First-principles data

At the DFT-LDA level, Te3SeO12 (space group P2) (remark: doubtful: it includes the strain energy of another functional's geometry) shows a formation energy referenced to the Pnna phases of TeO3 and SeO3 of 7.075 meV/atom.